Computed values

[PW6B95-D3(BJ)//ωB97X-D3(BJ)] gas-phase reaction MoH2Cp2 + Si(OH)(NH2)3 → MoH(OSi(NH2)3)Cp2 + H2, second reactant: a molecular model of a silanol on nitride; surface modeled: silicon nitride (remark: not checked against measurements): H(products) − H(reactants) at 298 K = 14.5 kJ/mol
[DFT (PBEsol)] Si(111) slab with a single H atom adsorbed on every top-layer atom, band of the antisymmetric deformation of CH3 bonded to N (the higher in wavenumber of 2 such; 3 modes per cell) at the reacting site after the step Si-H* + Hf(NEtMe)4 → Si-Hf(NEtMe)3* + HNEtMe, simulation cell of 1.2 nm² (remark: the product may have lower forms): mean harmonic wavenumber weighted by IR intensity = 1432 cm⁻¹
[r²SCAN+rVV10] Ge(110) surface with its remaining dangling bonds terminated by H, reaction Cl* + H* → HCl(g) (recombinative desorption) at two bonded surface atoms (Ge-Cl and Ge-H), surface supercell of 1.36 nm² (remark: not checked against measurements): reaction energy to the separated products = 2.13 eV, energy of reaction to the adsorbed products (desorption not included) = 1.86 eV, ΔE_des of the gaseous product = 0.27 eV
[r²SCAN+rVV10] free-standing 2H-MoS₂ monolayer containing Zr_Mo beside V_S (remark: not checked against measurements): formation energy when neutral (from hcp Zr, bcc Mo and α-S) = 2.21 eV
[DFT-LDA] Sc-doped polar orthorhombic Hf₀.₅Zr₀.₅O₂ (Pca2₁) with Sc on 6.25% of cation sites and charge-compensating vacancies on 1.56% of O sites, σ = 0, single SQS configuration, Hf₁₅Zr₁₅Sc₂O₆₃ (remark: not checked against measurements): mean high-frequency relative permittivity = 5.28
[r²SCAN ΔSCF on r²SCAN+rVV10 geometries] clean bixbyite In₂O₃(111) surface, Si atom (in C3H9Si; bonded to 3 C, and to O of the surface) of the adsorbed product of the step SiMe3(NMe2) → SiMe3* + NMe2*, surface coverage 0.56 nm⁻² (remark: not checked against measurements; the product may have lower forms): Si 2p3/2 BE shift relative to gas-phase TMSDMA (Si bonded to N and 3 C) = 0.04 eV, initial-state part of the Si 2p3/2 shift (relative to Si bonded to N and 3 C in gaseous SiMe3(NMe2)) = 1.03 eV, final-state (screening) part of the Si 2p3/2 shift (relative to Si bonded to N and 3 C in gaseous SiMe3(NMe2)) = -0.99 eV
[PBEsol + transition-state theory with r²SCAN vibrations] LiAl₃ (Pm-3m, #221), exactly stoichiometric (remark: the same calculation in r2SCAN missed its lab check on diffusion in compounds; a lower path may exist): diffusion activation energy Q of Al for net transport, not tracer diffusion, at 300 °C = 1.64 eV, log₁₀(D / cm² s⁻¹) for net Al transport at 100 °C (non-tracer) = -23.3, log₁₀(D / cm² s⁻¹) for net Al transport at 300 °C (non-tracer) = -15.6, log₁₀(D / cm² s⁻¹) for net Al transport at 400 °C (non-tracer) = -13.5
[r²SCAN-D4//PBE0-D3(BJ)] gas-phase reaction InMe2(OtBu) → InMe(OtBu) + Me (remark: not checked against measurements): bond dissociation enthalpy (BDE) at 298 K = 228.3 kJ/mol
[r2SCAN meta-GGA] Ta at the coincidence interface of Mo(110) with Ta-terminated WC-type TaN(0001), most stable site, one solute atom per 1.05 nm², matched at 15:14 surface cells, rotated by 0.4°, TaN strained by 1.4% and -0.7% (remark: an idealized interface, with no sites tried inside the TaN): shortest Ta-Mo distance from the solute = 2.71 Å, Bader charge of the tantalum solute = 0.62 e, Hirshfeld-projected local moment on the Ta impurity atom = 0.00 Bohr magnetons, V_Voronoi of the Ta solute = 16.0 Å3
[r2SCAN meta-GGA] a-InGaO (In:Ga = 1:1), O atom (bonded to 1 In and 2 Ga; 2.75 Å from the defect) at an O vacancy holding one H (charge +1; as H on metal; the missing O was bonded to 3 In and 1 Ga; nearest metals Ga at 1.8 Å, In at 2.3 Å, In at 2.4 Å, Ga at 3.2 Å and In at 3.3 Å) (remark: such values missed their lab check; a learned potential made the glass): ¹⁷O NMR quadrupolar coupling parameter C_Q = 5.49 MHz, η (EFG) = 0.28
[r2SCAN meta-GGA] low-density amorphous structure of InGaZnO₄ at 5.24 grams per cubic centimetre, In atom (bonded to 6 O; 3.47 Å from the defect) at an O vacancy holding one H (charge +1; as H on metal; the missing O was bonded to 1 In, 1 Ga and 1 Zn; nearest metals Ga at 1.6 Å, Zn at 2.1 Å, In at 2.5 Å, Zn at 3.0 Å and In at 3.6 Å) (remark: such values missed their lab check, which had only other elements; a learned potential made the glass): quadrupole coupling constant C_Q of ¹¹⁵In = 194 MHz, η (EFG) = 0.61
[ωB97M-V/SMD//B3LYP-D4] first transition state in the aqueous cleavage of the Si-N bond of SiCl(OH)2-NHSiH3 (a cluster model of nitride with leftover Cl) by HF with H3O⁺, 3 further explicit waters, etchant at 1 mol/L, its parts already together, associative path; at this point: Si-F forms: Wiberg bond index (WBI) for the Si-N bond to the departing group = 0.54, IAO atomic charge at the Si centre = 1.73 e, IAO charge on the leaving N = -0.94 e, Wiberg bond index (WBI) for the incipient Si–F bond = 0.13
[ωB97M-V//ωB97X-D3(BJ)] gas-phase ion-pair formation e⁻ + AcOMe → CH3OCO⁺ + CH3⁻ + e⁻, parent molecule: methyl acetate (remark: not checked against measurements): thermochemical threshold at 0 K = 11.33 eV
[rev-vdW-DF2//r²SCAN+rVV10] clean Pt(111) surface, HfCl4 adsorbed on a full inhibitor layer of trimethoxy(propyl)silane (bound by Si(nPr)(OMe)3 → SiC6H15O3* + ½ H2; 1.8 per nm²), less one molecule per cell,, supercell area of 1.67 nm² (remark: not checked against measurements): adsorption energy for molecular (undissociated) adsorption, negative if favourable = -2.13 eV
[TASK on r²SCAN+rVV10 geometries] Re-doped 2H-WSe₂ (P63/mmc) with 4.17% of W sites substituted (6.7×10²⁰ cm⁻³), bulk layered crystal, periodic array of neutral dopants, at the undoped r2SCAN+rVV10 lattice, site symmetry mm2, no spin-orbit coupling (remark: not checked against measurements; another form is close in energy, and other methods may prefer it): CBM weight on Re = 7.2 %, conduction band edge spin splitting (minority minus majority) = -0.081 eV
[ωB97M-V//ωB97X-D3(BJ)] gaseous HfH3(SH), name: trihydrido(sulfanyl)hafnium (remark: not checked against measurements): first vertical ionization energy = 10.49 eV, adiabatic ionization energy (rearranged cation) = 8.91 eV, EA_v = 0.44 eV, adiabatic electron affinity EA_ad = 0.76 eV, VDE (anion) = 1.12 eV
[r²SCAN on PBEsol geometries] LuAl₂ (Fd-3m, #227), random distribution of Lu on the Al sublattice, 5.9 defects per 100 lattice sites, i.e. 9% of the Al sublattice: Fermi-level DOS per atom = 0.51 states/(eV atom)
[r²SCAN with HSE06 band edges] corundum (aluminium oxide), substitutional ruthenium impurity at the aluminum site (remark: less sure for a partly filled d or f shell; a charge may not be stable; an unsure finite-size correction; the host's gap may be too narrow): (5-/-) thermodynamic transition level above the valence band edge = 7.84 eV, (5-/-) thermodynamic transition level below the conduction band edge = 0.27 eV
[r²SCAN on r²SCAN+rVV10 geometries] amorphous SiO2 with 4.1 Si-CH3 per nm², O atom (in C5H8O2; bonded to C, and to Si of the surface) of reacted acetylacetone (enol) (turned into C6H11O2 (with CH3 from the slab, on Si)), coverage 0.69 per nm² (remark: one small patch, and a learned potential made the glass; other products may be lower): ground-state q_Bader(O) = -1.41 e, Bader charge on O in the core-hole state, including the charge of the hole = -0.79 e, Bader electrons gained by the adsorbate upon core-hole creation (overestimates the charge transfer) = 0.23
[RPBE at r²SCAN's lattice] β-trisilicon tetranitride, aluminum–silicon complex (Al_Si–Si_N), charge +2, C1 symmetry, local vibrational mode: the 3rd highest of 3, mostly of atoms other than the defect's Al, in a phonon gap (remark: its lab check passed, but had no case like this; may lie within the host's longitudinal optical band): harm. freq. = 777 cm⁻¹
[RPBE//r²SCAN+rVV10] beta-ZrF₄ (100), reaction Zr* + 4 F* + 2 H2(g) → Zr vacancy + ZrH2F2(g) + 2 HF(g) at a top Zr atom (originally bonded to 6 F), cell area 1.54 nm² (remark: r2SCAN+rVV10 missed its lab check on which materials etch): energy of the overall reaction per atom removed = 5.00 eV
[TASK] O vacancy near the amorphous HfO₂/amorphous Al₂O₃ interface, site in the amorphous Al₂O₃ film, 0.3 Å off interface 2, bonds to 1 aluminum and 2 hafnium (remark: one site in one model; one charge is only metastable; the glass itself may hold the carrier; the defect moves or rebonds away from this site; not converged with the cell's size; a lower structure may be missing; the same calculation in HSE06 missed its lab check): (+2/+1) charge transition level above the VBM of amorphous HfO₂ = 5.94 eV
[DFT (PBEsol)] bcc W(110) / Al-terminated θ-CuAl2(110) junction, bottom layer named first, 11:4 surface-cell coincidence, residual strain ≤ 2.3%, close-packed rows at 13° to those of the preceding crystal (remark: the same calculation in r2SCAN missed its lab check; an idealized interface; a lower structure may exist): work of adhesion between the lower W and the upper CuAl₂ = 3.74 J/m^2
[HSE06 on r²SCAN+rVV10 geometries] polar orthorhombic (Pca2_1) HfO₂, Ca on 3.12% of cation sites, compensating O vacancies on 1.56% of O sites, uncompensated O vacancies on 1.56% of O sites, σ = 0, Hf₃₁CaO₆₂ SQS (one configuration), lowest path found for P reversal of 32 f.u., no constraint on the path: theoretical bandgap (at the transition state) = 2.51 eV
[PBEsol on HSE06 geometries] monoclinic hafnium dioxide, titanium interstitial, charge +1, spin 1/2, about Ci symmetry, nucleus: Hf with 7 O at 2.03 to 2.25 Å, 4.95 Å from the atom with the most spin, mean of 2 alike: atomic spin population (Voronoi partitioning) = 0.003 electrons
[ωB97M-V//ωB97X-D3(BJ)] P(NH₂)₂(g) dissociating to P(NH₂)(g) and NH₂(g) (remark: not checked against measurements; a ground state's spin is unsure): BDE at 0 K = 3.39 eV
[B2GP-PLYP-D3(BJ)//ωB97X-D3(BJ)] the gas-phase dissociative ionization e⁻ + ZrF4(CO) → ZrF4 + CO⁺ + 2 e⁻ (remark: not checked against measurements): thermochemical threshold at 0 K = 14.34 eV
[r²SCAN+rVV10 on rescaled PBEsol geometries] NiSi2, A step (close-packed, with a square microfacet) on the (111) surface, fluorite structure, unreconstructed, terrace ending in a whole Si-Ni-Si layer, one layer high, from the vicinal (113) surface with terraces 5.5 Å wide, lowest-energy edge termination in PBEsol at midway chemical potentials, whose least coordinated atom is Si with 5 neighbours, stoichiometric (remark: such dipoles came out smaller than the few measured ones): step dipole moment per repeat unit (positive when it reduces the work function) = -0.244 D
[ωB97X-D3(BJ)] the transition state of the gas-phase silylation Ru(EtCp)2 + SiH4 → Ru(EtCp)(SiH3) + EtCpH, singlet path, step 1 of 2; EtCpH: 1-ethylcyclopentadiene: ruthenium–carbon distance for the bond that the reaction cleaves = 2.15 Å, Mayer bond index of the Ru-C bond that the reaction cleaves = 1.69, hydrogen–silicon distance for the bond that the reaction cleaves = 1.52 Å, Mayer bond index of the H-Si bond that the reaction cleaves = 0.75, d(Ru–Si) for the bond formed by the reaction = 2.90 Å, ruthenium-silicon bond order from Mayer analysis for the bond that the reaction forms = 0.26
[harmonic transition-state theory on optB88-vdW//rev-vdW-DF2] reaction Ti(C6H6)* → Ti* + C6H6* on Al-terminated γ-TiAl(110) (remark: the same calculation in rev-vdW-DF2 missed its lab check on barriers): log10(k_f/s⁻¹) at 200 °C = -10.2, log10(k_f/s⁻¹) at 300 °C = -6.0, log10(k_f/s⁻¹) at 400 °C = -3.0, log10 of the backward rate constant in site⁻¹ s⁻¹ at 300 °C and unit coverages = 8.9
[scalar-relativistic Hartree-Fock] isolated neutral Mg–V atom pair, lowest electronic state found, head-on collision, vs. center-of-mass energy (remark: not checked against measurements): internuclear separation at closest approach for E = 1 eV = 2.446 Å, internuclear separation at closest approach for E = 3 eV = 1.981 Å, internuclear separation at closest approach for E = 10 eV = 1.538 Å, internuclear separation at closest approach for E = 30 eV = 1.197 Å, internuclear separation at closest approach for E = 100 eV = 0.906 Å, internuclear separation at closest approach for E = 300 eV = 0.632 Å
[harmonic transition-state theory on RPBE//rev-vdW-DF2] the reaction Al(N(CH3)2)Br2* → Al(N(CH3)2)Br* + Br* on Al-terminated Al3Ta(110): log10(k_f/s⁻¹) at 200 °C = 8.0, log10(k_f/s⁻¹) at 300 °C = 8.8, log10(k_f/s⁻¹) at 400 °C = 9.4, log10 of the backward rate constant in site⁻¹ s⁻¹ at 300 °C and unit coverages = 10.3, log10 of the reactive sticking coefficient at 300 °C = 0.0